Crystal & Symmetry & Theory & Remark & Pockels tensor component r$_{33}$ (electronic part) [pm/V] & Pockels tensor component r$_{51}$ (electronic part) [pm/V] & Pockels tensor component r$_{13}$ (electronic part) [pm/V] & Pockels tensor component r$_{22}$ (electronic part) [pm/V] \\
\hline
CdZn4S5 & P3m1 & r²SCAN & signs depend on the cell's orientation & -1.64 & 0.66 & 0.69 & 0.13 \\